formula  space group  system  experiment  theory  remark  surface energy per unit area [J m-2]
C49 hafnium disilicide  Cmcm, orthorhombic  (001) surface plane, 7.3 Å thin film  -  PET-OMat-S (machine-learned potential)  -  1.52
B3 aluminum phosphide  -  (110) surface plane, 5.8 Å thin film  -  PBE  doubtful: it includes the strain energy of another functional's geometry  0.95
Nb2O5  Pmmn  (010) surface, 19.3 Å film  -  rSCAN  doubtful: it includes the strain energy of another functional's geometry  0.72
Hg2ZnS2Se  P3m1  (11-20) surface, 8.3 Å film  -  LDA  doubtful: it includes the strain energy of another functional's geometry  0.36
AlGa$_5$N$_6$  P31m, trigonal  (10$\bar{1}$0) surface plane, 4.8 Å thin film  -  PET-MAD-S 1.6 (machine-learned potential)  -  1.98
Al$_2$CoRu  P2$_1$, monoclinic  (001) surface plane, 4.7 Å thin film  -  MACE-MPA-0 (machine-learned potential)  -  1.72
NiAl  R-3m  (11-20) surface, 9.5 Å film  -  PBE  doubtful: it includes the strain energy of another functional's geometry  1.72
Sr2MgB2S6  C2/m  (100) surface, 14.5 Å film  -  PBE  doubtful: it includes the strain energy of another functional's geometry  0.51
MoSi$_2$W  P$\bar{3}$m1, trigonal  (10$\bar{1}$0) surface plane, 10.7 Å thin film  -  PW91  doubtful: it includes the strain energy of another functional's geometry  2.07
TiNbO4  Cmmm  (100) surface, 9.9 Å film  -  SevenNet-0 (machine-learned potential)  -  0.94
bcc iron  -  (001) surface plane, 8.5 Å thin film  Fe (Im-3m): mean surface energy 2 J/m²  PBE  -  2.54
Ca2CuO2Cl2  I4/mmm  (100) surface, 3.8 Å film  -  MACE-MPA-0 (machine-learned potential)  -  0.56
cadmium stannate  Pbam, orthorhombic  (010) surface plane, 10.0 Å thin film  -  LDA  doubtful: it includes the strain energy of another functional's geometry  1.09
L12 Fe$_3$Ni  -  (111) surface plane, 4.1 Å thin film  -  PBEsol  -  2.52
MnZn  Pm$\bar{3}$m, cubic  (110) surface plane, 10.4 Å thin film  -  PBEsol  -  1.92
monoclinic HfO2  P21/c  (010) surface, 5.2 Å film  -  MACE-MPA-0 (machine-learned potential)  -  2.36
ditantalum silicide  I4/mcm, tetragonal  (101) surface plane, 9.7 Å thin film  -  PBEsol  -  2.86
wurtzite aluminum nitride  P6$_3$mc, hexagonal  (10$\bar{1}$0) surface plane, 10.8 Å thin film  -  LDA  doubtful: it includes the strain energy of another functional's geometry  2.61
tantalum pentoxide  Cmmm, orthorhombic  (010) surface plane, 19.5 Å thin film  -  PBEsol  -  0.75
K2PtS2  Immm  (010) surface, 13.7 Å film  -  PET-OMat-S (machine-learned potential)  -  0.41
palladium(II) selenide  P6$_3$/mmc, hexagonal  (11$\bar{2}$0) surface plane, 7.6 Å thin film  -  PBEsol  -  0.62
Co2Pd  Immm  (100) surface, 6.5 Å film  -  MEAM (force field)  -  2.20
Co$_2$Fe  P$\bar{3}$m1, trigonal  (11$\bar{2}$0) surface plane, 3.7 Å thin film  -  PBEsol  -  2.80
rutile vanadium dioxide  -  (001) surface plane, 4.3 Å thin film  -  SevenNet-l3i5 (machine-learned potential)  -  1.49